Simulation summary

formula, symmetry, system, method, remark, result
beta-Y2Si2O7, C2/m, "uniaxial strain ∥ [001]: +1%, transverse dimensions constant", PBE, -, mean distance to the nearest neighbour 1.759 Å; shortest distance from Si to its first shell of neighbours 1.642 Å; longest distance from Si to its first shell of neighbours 1.652 Å
TiN, -, -, LDA, -, density of states within about 0.2 eV of the Fermi level 0.396 states/eV per atom; mean Fermi velocity 7.392 10⁵ m/s
ordered InGa0.5Al0.5O3, Cm, "under biaxial strain of +1% in the (100) plane, other dimensions fixed", PBE, -, mean distance to the nearest neighbour 1.938 Å; shortest distance from Ga to its first shell of neighbours 1.943 Å; longest distance from Ga to its first shell of neighbours 2.220 Å
ordered Hf0.5Zr0.5O2, I4_1/a, -, r2SCAN, -, volume 11.1 Å³/atom
rhombohedral CsGeCl3, R3m, -1.5% biaxial strain in the (0001) plane, WC, -, volume 28.5 Å³/atom
Co3GaN, Pm-3m, -, RPBE, -, volume 11.0 Å³/atom
AgCu2Pb, F-43m, -, r2SCAN, -, density of states within about 0.2 eV of the Fermi level 0.230 states/eV per atom; mean Fermi velocity 11.10 10⁵ m/s
MoS2, -, "2D sheet, uniaxial ε = -2% along the shortest lattice translation", PET-OMAD-S (machine-learned potential), -, "energy relative to the unstrained cell 4.251 meV/atom; uniaxial stress, positive in tension -2.411 N/m"
MgHfTa2O8, C2, +0.5% uniaxial strain along [001], SevenNet-l3i5 (machine-learned potential), -, "energy relative to the unstrained cell 0.253 meV/atom; uniaxial stress, positive in tension 1.369 GPa"
Hf3Nb4, Fmm2, -, PBE, -, energy of formation 0.10 eV/atom
WMo7, P2/m, -0.8% biaxial strain in the (100) plane, PBE, -, longest distance from Mo to its first shell of neighbours 2.764 Å; strain normal to the (100) plane 0.820 %
Sc2InAlN4, P2/m, -0.5% biaxial strain in the (001) plane, MACE-MPA-0+D3(BJ) (machine-learned potential), -, volume 10.7 Å³/atom
Re11MnSi4, Amm2, -, PBE, -, energy of formation -0.10 eV/atom
WN, P63mc, -, HSE06, -, calculated band gap 0.00 eV
NiPd, R-3m, -, PET-OMat-S (machine-learned potential), -, volume 13.3 Å³/atom
Mg2HgPAs, P3m1, -, PET-OMAD-S (machine-learned potential), -, energy of formation -0.36 eV/atom
Sn2GeZnO4, -, 2D sheet, r2SCAN, without LO-TO splitting, top optical phonon 586 cm-1
MgAl2As2, R-3m, -, PBEsol+D3(BJ), -, density of states within about 0.2 eV of the Fermi level 0.055 states/eV per atom
Sr2HfSnO6, P4/m, -, PBE+U, -, mean electron mass 0.46 m_e
RbAuTe2, P6_3/mmc, -, MACE-MPA-0 (machine-learned potential), -, volume 33.5 Å³/atom
Al2B2N3P, Pmm2, under an applied pressure of 0.5 GPa, rev-vdW-DF2, doubtful, hole mass (harmonic mean over directions) 0.972 m_e
CuInAsCl, R3m, -, PBEsol, doubtful: the gap is so narrow that the bands may be crossed or inverted, calculated smallest direct gap 0.045 eV
AsTaO4, Cmmm, -, PBEsol, -, longest distance from Ta to its first shell of neighbours 2.020 Å
Pt3S3Te2Se, -, 2D sheet, HSE06, -, calculated smallest direct gap 1.831 eV
GaAl2PAs2, P3m1, uniaxial [0001] strain of -0.75%, LDA, -, mean electron mass 0.08 m_e
SnSSe, -, 2D sheet, HSE06@PBE, -, calculated band gap 0.75 eV
2H-WTe2, -, -1.5% (0001) biaxial strain, rev-vdW-DF2, -, strain normal to the (0001) plane 0.762 %
ordered Ba0.5Sr0.5Hf0.5Ti0.5O3, Pmmm, uniaxial [001] strain of -1.5%, PBE, -, calculated band gap 2.31 eV
ordered NbAs0.5P0.5, Imm2, -2.25% (001) biaxial strain, PET-OMat-S (machine-learned potential), -, volume 16.6 Å³/atom
K2SnGeCl6, P4/mmm, -, PBE, doubtful: so small a gap may close between the k-points, calculated band gap 0.07 eV
Ge3S4Se2, P-3m1, -, PBE+D3(BJ), -, calculated band gap 0.00 eV
MgInGe, F-43m, -, PBE, -, volume 25.6 Å³/atom